compound & space group & case & theory & remark & result \\
\hline
delta′-NbN & P63/mmc & F substituting for N, 12.5% F & PBEsol+DMFT & - & largest lasting moment of a d shell in the paramagnet 0.057 μB; largest instantaneous moment of a d shell 1.582 μB \\
Heusler NbCo2Al & Fm-3m & - & PBEsol+DMFT & - & largest lasting moment of a d shell in the paramagnet 0.567 μB; largest instantaneous moment of a d shell 1.709 μB \\
barium nickel platinum oxide Ba$_{2}$NiPtO$_{6}$ & P3m1, trigonal & - & PBEsol+DMFT & - & largest lasting moment of a d shell in the paramagnet 0.000 μB; largest instantaneous moment of a d shell 1.189 μB \\
V5S4 & I4/m & - & PBEsol+DMFT & - & largest lasting moment of a d shell in the paramagnet 0.246 μB; largest instantaneous moment of a d shell 1.856 μB; mass enhancement of the quasiparticles 1.315 \\
manganese zinc oxide MnZn$_{2}$O$_{3}$ & Cc, monoclinic & neutral V$_{\mathrm{Zn}}$ (site 2 of 2), supercell of 36 atoms & PBEsol+DMFT & - & largest lasting moment of a d shell in the paramagnet 4.816 μB; largest instantaneous moment of a d shell 4.835 μB \\
Heusler FeCo$_{2}$Ge & - & Mn$_{\mathrm{Ge}}$, 1 of 8 replaced & PBEsol+DMFT & - & largest lasting moment of a d shell in the paramagnet 3.535 μB; largest instantaneous moment of a d shell 3.698 μB \\
(110)-oriented intermetallic Ta$_{3}$Nb$_{4}$ surface & I4/mmm, tetragonal & 4.6-Å-thick slab & PBEsol+DMFT & - & largest lasting moment of a d shell in the paramagnet 0.138 μB; largest instantaneous moment of a d shell 1.751 μB; mass enhancement of the quasiparticles 1.083 \\
W2MoVTe8 & Imm2 & neutral W vacancy, 24-atom cell & PBEsol+DMFT & - & largest lasting moment of a d shell in the paramagnet 0.659 μB; largest instantaneous moment of a d shell 1.999 μB \\
intermetallic Ti$_{3}$Sn & - & (110)-oriented film, roughly 10 angstroms thick & PBEsol+DMFT & - & largest lasting moment of a d shell in the paramagnet 0.456 μB; largest instantaneous moment of a d shell 1.739 μB; mass enhancement of the quasiparticles 1.292 \\
intermetallic Mn$_{2}$Fe$_{3}$Co$_{2}$ & C2/m, monoclinic & - & PBEsol+DMFT & - & largest lasting moment of a d shell in the paramagnet 3.197 μB; largest instantaneous moment of a d shell 3.458 μB \\
intermetallic Ti$_{5}$NbZn$_{6}$ & Immm, orthorhombic & - & PBEsol+DMFT & - & largest lasting moment of a d shell in the paramagnet 0.506 μB; largest instantaneous moment of a d shell 1.774 μB; mass enhancement of the quasiparticles 1.422 \\
intermetallic PdFePt$_{5}$ & Cm, monoclinic & - & PBEsol+DMFT & - & largest lasting moment of a d shell in the paramagnet 2.880 μB; largest instantaneous moment of a d shell 3.025 μB \\
intermetallic Cu$_{2}$Ni$_{5}$ & C2/m, monoclinic & - & PBEsol+DMFT & - & largest lasting moment of a d shell in the paramagnet 0.311 μB; largest instantaneous moment of a d shell 1.024 μB; mass enhancement of the quasiparticles 2.247 \\
YMn₂Si₂ & I4/mmm, no. 139 & substitutional Fe on the Mn site, 1 in 10 & PBEsol+DMFT & - & largest lasting moment of a d shell in the paramagnet 1.916 μB; largest instantaneous moment of a d shell 2.579 μB \\
MoVSe$_{2}$Te$_{2}$ & P3m1, trigonal & - & PBEsol+DMFT & - & largest lasting moment of a d shell in the paramagnet 0.704 μB; largest instantaneous moment of a d shell 1.956 μB \\
Fe$_{3}$Si (triiron silicide) & Fm-3m, cubic & - & PBEsol+DMFT & - & largest lasting moment of a d shell in the paramagnet 2.303 μB; largest instantaneous moment of a d shell 2.580 μB \\
indium chromium oxide InCrO$_{2}$ & R-3m, rhombohedral & - & PBEsol+DMFT & - & largest lasting moment of a d shell in the paramagnet 2.926 μB; largest instantaneous moment of a d shell 3.067 μB \\
RuCo6 & R-3m & Fe substituting for Co (site 3 of 3), 16.7% Fe & PBEsol+DMFT & - & largest lasting moment of a d shell in the paramagnet 1.539 μB; largest instantaneous moment of a d shell 2.283 μB \\
baddeleyite titanium dioxide & - & Mn$_{\mathrm{Ti}}$, 1 of 8 replaced & PBEsol+DMFT & - & largest lasting moment of a d shell in the paramagnet 2.957 μB; largest instantaneous moment of a d shell 3.162 μB \\
manganese aluminum tin carbide Mn$_{4}$AlSnC$_{2}$ & P-6m2, hexagonal & (11-20) slab, 7.3-Å-thick slab & PBEsol+DMFT & not the ground state & largest lasting moment of a d shell in the paramagnet 2.692 μB; largest instantaneous moment of a d shell 3.054 μB \\
Cr3Si-type Nb$_{3}$Pt & - & - & PBEsol+DMFT & - & largest lasting moment of a d shell in the paramagnet 0.137 μB; largest instantaneous moment of a d shell 1.737 μB \\
Heusler Co$_{2}$MnGa & Fm-3m, cubic & - & PBEsol+DMFT & - & largest lasting moment of a d shell in the paramagnet 3.240 μB; largest instantaneous moment of a d shell 3.462 μB \\
(101)-oriented intermetallic NiAuSn$_{4}$ surface & P4/mmm, tetragonal & 3.7-Å-thick slab & PBEsol+DMFT & - & largest lasting moment of a d shell in the paramagnet 0.062 μB; largest instantaneous moment of a d shell 0.963 μB; mass enhancement of the quasiparticles 1.092 \\
elpasolite-type K$_{2}$LiFeF$_{6}$ & - & Cl$_{\mathrm{F}}$, 1 of 24 replaced & PBEsol+DMFT & - & largest lasting moment of a d shell in the paramagnet 4.809 μB; largest instantaneous moment of a d shell 4.827 μB \\